First-principles data

| Crystal | Space group | System | Method | Remark | ¹⁷O A-tensor eigenvalue of smallest magnitude [MHz] | ¹⁷O principal hyperfine coupling constant (middle by magnitude) [MHz] | Oxygen-17 hyperfine interaction tensor eigenvalue farthest from zero [MHz] | Core spin-polarisation contribution to A_iso(¹⁷O) [MHz] |
|---|---|---|---|---|---|---|---|---|
| theta-aluminum oxide | - | Mg–H complex (Mg_Al–Hᵢ), charge -1, spin 1/2, on the Al site with 6 O at a mean 1.93 Å, about C1 symmetry, nucleus: O with 1 H at 1.43 Å, 2 Al at 1.75 to 1.87 Å and 1 Mg at 2.06 Å, 1.43 Å from the atom with the most spin | hybrid DFT (HSE06) | this charge is never the stable one | -139 | -139 | -244 | 27.3 |
| monoclinic HfO2 | P21/c | F on O's site next to Y on Hf's site, charge +1, spin 1/2, on the O site with 3 Hf at a mean 2.08 Å, about C1 symmetry, nucleus: O with 3 Hf at 2.04 to 2.16 Å, 2.83 Å from the atom with the most spin | hybrid DFT (HSE06) | - | 0.23 | 0.51 | -19.8 | 5.57 |
| monoclinic zirconium dioxide | - | Si–Sr complex (SiZr–SrZr), charge -1, spin 1/2, about C1 symmetry, nucleus: O with 1 O at 2.11 Å and 3 Zr at 2.17 to 2.27 Å, with the most spin | hybrid DFT (HSE06) | this charge is never the stable one | 35.1 | 36.8 | -281 | 91.0 |
| HfZrO₄ (HZO) | Pc | La–W complex (LaHf–WHf), polar orthorhombic phase, Hf and Zr in alternate (001) planes, charge -2, spin 3/2, about C1 symmetry, nucleus: O with 1 W at 2.08 Å, 2 Zr at 2.10 to 2.14 Å and 1 La at 2.29 Å, 2.08 Å from the atom with the most spin | hybrid DFT (HSE06) | - | 0.94 | -1.73 | 4.30 | 0.95 |
| MgO (magnesia) | Fm3̄m | F–vacancy complex (FO–VMg), charge +1, spin 1, about Cs symmetry, nucleus: O with 5 Mg at 2.04 to 2.08 Å, 3.04 Å from the atom with the most spin, mean of 2 alike | hybrid DFT (HSE06) | HSE06, which gave the structure, may spread the hole too far | 1.20 | 3.19 | -23.5 | 7.94 |
| rutile TiO2 | P42/mnm | Ni on Ti's site, charge +1, spin 1/2, about C1 symmetry, nucleus: O with 1 Ni at 1.88 Å and 2 Ti at 1.90 to 2.07 Å, 2.62 Å from the atom with the most spin | hybrid DFT (HSE06) | this charge is never the stable one; the ground state is unsure | -0.71 | -1.55 | -14.9 | 3.29 |
| α-quartz silicon dioxide | P3₂21 | As–Zr complex (AsSi–ZrSi), charge 0, spin 1/2, about C1 symmetry, nucleus: O with 1 Si at 1.63 Å and 1 As at 1.79 Å, 1.79 Å from the atom with the most spin | hybrid DFT (HSE06) | this charge is never the stable one | -103 | -103 | -197 | 24.2 |
| bixbyite indium(III) oxide | - | Ge–Mg complex (GeIn–MgIn), charge +1, spin 1/2, on the In site with 6 O at a mean 2.18 Å and the In site with 6 O at a mean 2.19 Å, about C1 symmetry, nucleus: O with 1 Mg at 2.09 Å and 3 In at 2.21 to 2.23 Å, 2.53 Å from the atom with the most spin | hybrid DFT (HSE06) | a lower, rearranged state exists | -5.54 | -5.86 | -79.2 | 21.3 |